formula; case; theory; remark; result
Pca2₁ HfO2 with 12.5% Er on cation sites, compensated by vacancies on 3.12% of O sites; stress-free, one quasi-random Hf28Er4O62 cell; r²SCAN+rVV10; -; "mean static dielectric constant at fixed strain 21.9; ε11^S (static, a = long axis) 19.0; static dielectric constant along b at fixed strain 22.0; static dielectric constant along the polar c axis at fixed strain 24.7"
Pca2₁ Hf0.5Zr0.5O2 with Y on 12.5% and Ta on 12.5% of the cation sites; stress-free, one quasi-random Hf12Zr12Y4Ta4O64 cell; HSE; -; "mean static dielectric constant at fixed strain 24.2; ε11^S (static, a = long axis) 20.6; static dielectric constant along b at fixed strain 26.5; static dielectric constant along the polar c axis at fixed strain 25.6"
perovskite PbTiO3; (001) film at 0% biaxial strain, space group Amm2, pseudocubic axes a ≤ b, single domain at 0 K and fixed strain; DFT-LDA; "the same calculation in r2SCAN+rVV10 missed its lab check; a very soft mode makes the permittivity uncertain normal to the film; functionals disagree over twofold along one direction; the cell is polar, so this may be a frozen ferroelectric's response"; "average static permittivity ⟨εs⟩ 660; out-of-plane ε(0) 1350; total (electronic + ionic) dielectric constant along a 321; b-axis static k value 321; zero-frequency relative permittivity for E ∥ c 1350"
tetragonal HfO2 in P42/nmc with Al at 12.5% and Si at 6.25% of the cation sites and O vacancies at 3.12% of the O sites for charge neutrality; stress-free, one quasi-random Hf26Al4Si2O62 cell; HSE; "the same calculation in r2SCAN+rVV10 missed its lab check; the tetragonal cell is distorted, and is tetragonal only on average"; "mean static dielectric constant at fixed strain 24.8; lowest principal static dielectric constant at constant strain 17.8; intermediate principal static dielectric constant (strain-clamped) 24.0; ε_max^S (static, largest principal value) 32.7"
Ce-doped m-ZrO2 (P21/c), 6.25 cat% Ce; clamped to the polar phase's (001) plane at -1% biaxial strain, in its own lowest orientation, one quasi-random Zr30Ce2O64 cell; r²SCAN; not checked against measurements; "mean static dielectric constant at fixed strain 20.5; clamped out-of-plane static dielectric constant with the long axis normal to the film and the 2-fold axis in-plane 17.4; mean optical dielectric constant 4.99; lowest principal static dielectric constant at constant strain 17.1; intermediate principal static dielectric constant (strain-clamped) 21.8; ε_max^S (static, largest principal value) 22.5"
polar orthorhombic (Pca21) HfO2 with Sr on 3.12% of the cation sites and compensating vacancies on 1.56% of the O sites; (001) film at 0% biaxial strain, one quasi-random Hf31SrO63 cell; GGA-PBEsol; not checked against measurements; "mean static dielectric constant at fixed strain 22.4; static dielectric constant normal to the film at fixed strain 22.9; mean optical dielectric constant 5.08; ε11^S (static, a = long axis) 20.2; static dielectric constant along b at fixed strain 24.1; static dielectric constant along the polar c axis at fixed strain 22.9"
Pca2₁ ZrO2 with 6.25% Ba on cation sites, compensated by vacancies on 3.12% of O sites; (111) film at +2% biaxial strain, one quasi-random Zr30Ba2O62 cell; DFT-LDA; "not checked against measurements; the polar phase is strongly distorted"; "mean static dielectric constant at fixed strain 30.7; static dielectric constant normal to the film at fixed strain 29.6; mean optical dielectric constant 5.40; ε11^S (static, a = long axis) 24.6; static dielectric constant along b at fixed strain 29.8; static dielectric constant along the polar c axis at fixed strain 37.9"
monoclinic (P21/c) Hf0.5Zr0.5O2 with La on 12.5% of the cation sites and compensating vacancies on 3.12% of the O sites; stress-free, one quasi-random Hf14Zr14La4O62 cell; HSE; -; "mean static dielectric constant at fixed strain 19.5; lowest principal static dielectric constant at constant strain 16.9; intermediate principal static dielectric constant (strain-clamped) 19.8; ε_max^S (static, largest principal value) 21.6"
tetragonal (P42/nmc) ZrO2 with Ba on 6.25% of the cation sites and compensating vacancies on 3.12% of the O sites; stress-free, one quasi-random Zr30Ba2O62 cell; r²SCAN+rVV10; "this method missed its lab check; the tetragonal cell is distorted, and is tetragonal only on average"; "mean static dielectric constant at fixed strain 38.5; lowest principal static dielectric constant at constant strain 26.4; intermediate principal static dielectric constant (strain-clamped) 41.3; ε_max^S (static, largest principal value) 47.8"
(Ge, Ti) co-doped monoclinic ZrO2 (P21/c) with 3.12% Ge and 3.12% Ti on the cation sites; stress-free, one quasi-random Zr30GeTiO64 cell; HSE; -; "mean static dielectric constant at fixed strain 20.2; lowest principal static dielectric constant at constant strain 16.9; intermediate principal static dielectric constant (strain-clamped) 20.5; ε_max^S (static, largest principal value) 23.1"
Ruddlesden-Popper phase Sr3Ti2O7; (001) film at -0.5% biaxial strain, space group I4/mmm, the ideal Ruddlesden-Popper cell's axes a ≤ b, single domain at 0 K and fixed strain; DFT-LDA; the same calculation in r2SCAN+rVV10 missed its lab check; "average static permittivity ⟨εs⟩ 71.8; out-of-plane ε(0) 28.3; total (electronic + ionic) dielectric constant along a 93.6; b-axis static k value 93.6; zero-frequency relative permittivity for E ∥ c 28.3"
HfO2 in the monoclinic P21/c structure, Si content 3.12% of cation sites, uncompensated oxygen-vacancy content 3.12% of oxygen sites; stress-free, one quasi-random Hf31SiO62 cell; r²SCAN; not checked against measurements; "mean static dielectric constant at fixed strain 18.5; mean optical dielectric constant 4.85; lowest principal static dielectric constant at constant strain 14.8; intermediate principal static dielectric constant (strain-clamped) 18.3; ε_max^S (static, largest principal value) 22.4"
monoclinic (P21/c) Hf0.25Zr0.75O2; stress-free, one quasi-random Zr24Hf8O64 cell; DFT-LDA; -; "mean static dielectric constant at fixed strain 19.0; lowest principal static dielectric constant at constant strain 15.5; intermediate principal static dielectric constant (strain-clamped) 19.7; ε_max^S (static, largest principal value) 21.7"
rock-salt MgO supercell with 1 of its 16 Mg atoms replaced by Be; (111) film at -1% biaxial strain, space group Cm, pseudocubic axes a ≤ b ≤ c, single domain at 0 K and fixed strain; DFT-LDA; "the same calculation in r2SCAN+rVV10 missed its lab check; r2SCAN+rVV10 misses the rise in permittivity seen in real (Be,Mg)O films"; "average static permittivity ⟨εs⟩ 9.76; out-of-plane ε(0) 10.4; total (electronic + ionic) dielectric constant along a 9.68; b-axis static k value 9.68; zero-frequency relative permittivity for E ∥ c 9.90"
polar orthorhombic (Pca21) ZrO2 with La on 12.5% of the cation sites and compensating vacancies on 3.12% of the O sites; stress-free, one quasi-random Zr28La4O62 cell; GGA-PBEsol; the polar phase is strongly distorted; "mean static dielectric constant at fixed strain 31.5; ε11^S (static, a = long axis) 25.1; static dielectric constant along b at fixed strain 32.8; static dielectric constant along the polar c axis at fixed strain 36.8"
polar orthorhombic (Pca21) ZrO2 with S on 6.25% of the anion sites; stress-free, Zr32O60S4 cell; r²SCAN; -; "mean static dielectric constant at fixed strain 29.5; ε11^S (static, a = long axis) 24.7; static dielectric constant along b at fixed strain 29.4; static dielectric constant along the polar c axis at fixed strain 34.3"
tetragonal (P42/nmc) Hf0.5Zr0.5O2 with Cd on 3.12% of the cation sites and compensating vacancies on 1.56% of the O sites; stress-free, one quasi-random Zr16Hf15CdO63 cell; HSE; the same calculation in r2SCAN+rVV10 missed its lab check; "mean static dielectric constant at fixed strain 65.2; lowest principal static dielectric constant at constant strain 19.6; intermediate principal static dielectric constant (strain-clamped) 77.4; ε_max^S (static, largest principal value) 98.7"
anatase TiO2 with 1 Zr for Ti in 8 formula units; stress-free, space group P-42m, the ideal anatase cell's axes a ≤ b, single domain at 0 K and fixed strain; GGA-PBEsol; the same calculation in r2SCAN+rVV10 missed its lab check; "average static permittivity ⟨εs⟩ 71.9; total (electronic + ionic) dielectric constant along a 94.2; b-axis static k value 94.2; zero-frequency relative permittivity for E ∥ c 27.3"
TiO2/GeO2 superlattice (rutile phase, (110) stacking); 1 and 1 cation planes in turn, stress-free, space group Pmmm, the ideal rutile cell's axes a ≤ b, single domain at 0 K and fixed strain; DFT-LDA; "the same calculation in r2SCAN+rVV10 missed its lab check; functionals disagree on whether it's polar; undoped rutile TiO2 comes out much too soft"; "average static permittivity ⟨εs⟩ 404; static εr normal to the layers 27.5; total (electronic + ionic) dielectric constant along a 37.7; b-axis static k value 37.7; zero-frequency relative permittivity for E ∥ c 1140"
Gd-doped monoclinic ZrO2 (P21/c) with Gd on 6.25% of cation sites and charge-compensating vacancies on 1.56% of O sites; clamped to the polar phase's (001) plane at -1% biaxial strain, in its own lowest orientation, one quasi-random Zr30Gd2O63 cell; GGA-PBEsol; not checked against measurements; "mean static dielectric constant at fixed strain 19.7; clamped out-of-plane static dielectric constant with the long axis normal to the film and the 2-fold axis in-plane 16.8; mean optical dielectric constant 5.23; lowest principal static dielectric constant at constant strain 16.6; intermediate principal static dielectric constant (strain-clamped) 20.7; ε_max^S (static, largest principal value) 21.7"
tetragonal (P42/nmc) ZrO2 with Gd on 12.5% of the cation sites and compensating vacancies on 3.12% of the O sites; clamped to the polar phase's (111) plane at +2% biaxial strain, in its own lowest orientation, one quasi-random Zr28Gd4O62 cell; DFT-LDA; "the same calculation in r2SCAN+rVV10 missed its lab check; the tetragonal cell is distorted, and is tetragonal only on average"; "mean static dielectric constant at fixed strain 35.7; strain-clamped static relative permittivity normal to the film, c axis at about 55° to the normal 25.9; lowest principal static dielectric constant at constant strain 25.4; intermediate principal static dielectric constant (strain-clamped) 35.6; ε_max^S (static, largest principal value) 46.1"
polar orthorhombic Hf0.5Zr0.5O2 whose cation sites are 6.25% La and 6.25% Ga, with 3.12% of the O sites vacant to compensate; stress-free, one quasi-random Hf14Zr14La2Ga2O62 cell; DFT-LDA; -; "mean static dielectric constant at fixed strain 23.2; ε11^S (static, a = long axis) 21.2; static dielectric constant along b at fixed strain 23.3; static dielectric constant along the polar c axis at fixed strain 25.0"
tetragonal (P42/nmc) ZrO2 with Y on 6.25% of the cation sites, compensating vacancies on 1.56% of the O sites and uncompensated vacancies on 1.56% of the O sites; stress-free, one quasi-random Zr30Y2O62 cell; HSE; the same calculation in r2SCAN+rVV10 missed its lab check; "mean static dielectric constant at fixed strain 40.7; lowest principal static dielectric constant at constant strain 21.8; intermediate principal static dielectric constant (strain-clamped) 48.2; ε_max^S (static, largest principal value) 52.1"
(Ga, Nb) co-doped monoclinic ZrO2 (P21/c) with 12.5% Ga and 12.5% Nb on the cation sites; stress-free, one quasi-random Zr24Ga4Nb4O64 cell; GGA-PBEsol; -; "mean static dielectric constant at fixed strain 22.6; lowest principal static dielectric constant at constant strain 18.6; intermediate principal static dielectric constant (strain-clamped) 23.4; ε_max^S (static, largest principal value) 25.8"
rutile TiO2; (111) film at -3% biaxial strain, space group Cm, the ideal rutile cell's axes a ≤ b, single domain at 0 K and fixed strain; DFT-LDA; "the same calculation in r2SCAN+rVV10 missed its lab check; a very soft mode makes the permittivity uncertain normal to the film; functionals disagree over twofold along one direction; functionals disagree on how polar it is; the cell is polar, so this may be a frozen ferroelectric's response; undoped rutile TiO2 comes out much too soft"; "average static permittivity ⟨εs⟩ 460; out-of-plane ε(0) 1100; total (electronic + ionic) dielectric constant along a 463; b-axis static k value 463; zero-frequency relative permittivity for E ∥ c 454"
SrTiO3 (perovskite, 8 f.u.) with 1 La-for-Sr and 1 Na-for-Sr substitutions; lowest arrangement found, stress-free, space group P-4m2, pseudocubic axes a ≤ b ≤ c, single domain at 0 K and fixed strain; DFT-LDA; "the same calculation in r2SCAN+rVV10 missed its lab check; functionals disagree over twofold along one direction; functionals disagree on whether it's polar; omits the quantum motion that keeps real SrTiO3 non-polar"; "average static permittivity ⟨εs⟩ 459; total (electronic + ionic) dielectric constant along a 550; b-axis static k value 550; zero-frequency relative permittivity for E ∥ c 283"
rutile TiO2 supercell (16 formula units) containing 1 oxygen vacancy and 2 Al substituting for Ti; lowest arrangement found, stress-free, space group Fmm2, the ideal rutile cell's axes a ≤ b, single domain at 0 K and fixed strain; DFT-LDA; "the same calculation in r2SCAN+rVV10 missed its lab check; functionals disagree over twofold along one direction; functionals disagree on whether it's polar; the cell is polar, so this may be a frozen ferroelectric's response; undoped rutile TiO2 comes out much too soft"; "average static permittivity ⟨εs⟩ 200; total (electronic + ionic) dielectric constant along a 81.2; b-axis static k value 81.2; zero-frequency relative permittivity for E ∥ c 438"
Pca2₁ HfO2 with 6.25% Mn on cation sites, compensated by vacancies on 3.12% of O sites; stress-free, one quasi-random Hf30Mn2O62 cell; GGA-PBEsol; -; "mean static dielectric constant at fixed strain 22.1; ε11^S (static, a = long axis) 19.7; static dielectric constant along b at fixed strain 23.3; static dielectric constant along the polar c axis at fixed strain 23.3"
tetragonal Hf0.5Zr0.5O2 in P42/nmc with Gd at 3.12% and Ga at 3.12% of the cation sites and O vacancies at 1.56% of the O sites for charge neutrality; stress-free, one quasi-random Hf15Zr15GdGaO63 cell; HSE; "the same calculation in r2SCAN+rVV10 missed its lab check; the tetragonal cell is distorted, and is tetragonal only on average"; "mean static dielectric constant at fixed strain 48.3; lowest principal static dielectric constant at constant strain 19.2; intermediate principal static dielectric constant (strain-clamped) 41.9; ε_max^S (static, largest principal value) 83.9"
Hf0.5Zr0.5O2 in the monoclinic P21/c structure, Sc content 6.25% of cation sites, oxygen-vacancy content 1.56% compensating and 1.56% uncompensated, per oxygen site; stress-free, one quasi-random Hf15Zr15Sc2O62 cell; HSE; not checked against measurements; "mean static dielectric constant at fixed strain 17.9; mean optical dielectric constant 4.49; lowest principal static dielectric constant at constant strain 15.5; intermediate principal static dielectric constant (strain-clamped) 18.4; ε_max^S (static, largest principal value) 19.8"
BaSnO3 perovskite; (001) film at 0% biaxial strain, space group I4/mcm, pseudocubic axes a ≤ b, single domain at 0 K and fixed strain; GGA-PBEsol; "not checked against measurements; its symmetry isn't settled; the gap is narrow, which makes responses unsure"; "average static permittivity ⟨εs⟩ 21.5; out-of-plane ε(0) 21.7; total (electronic + ionic) dielectric constant along a 21.0; b-axis static k value 21.8; zero-frequency relative permittivity for E ∥ c 21.7"
t-Hf0.5Zr0.5O2:Mn (P42/nmc) with 3.12% Mn on the cation sublattice and 1.56% charge-compensating V_O on the O sublattice; stress-free, one quasi-random Zr16Hf15MnO63 cell; HSE; the same calculation in r2SCAN+rVV10 missed its lab check; "mean static dielectric constant at fixed strain 63.6; lowest principal static dielectric constant at constant strain 19.3; intermediate principal static dielectric constant (strain-clamped) 78.4; ε_max^S (static, largest principal value) 93.2"